Simulation summary

formula & system & functional & remark & segregation energy from its most stable site in bulk Rh (negative if bound) (most stable site) [eV] \\
\hline
boron impurity at the Σ5 (310)[001] symmetric tilt boundary in fcc rhodium & segregant areal density 1.09 nm^-2 & PBEsol & the same calculation in r2SCAN missed its lab check & -1.28 \\